At the r2SCAN meta-GGA level, MnCoIrSi (F-43m, no. 216) shows an E_f of -0.6 eV atom⁻¹.

At the r2SCAN+rVV10 level, C17H20AlNS (P-1, no. 2) shows an E_f of -0.1 eV atom⁻¹.

At the r2SCAN meta-GGA level, MgZr2Ir2 (Immm, no. 71) shows an E_f of -0.8 eV atom⁻¹.

According to r2SCAN meta-GGA, GdZnSbO (P4/nmm, no. 129) has an E_f of -1.8 eV atom⁻¹.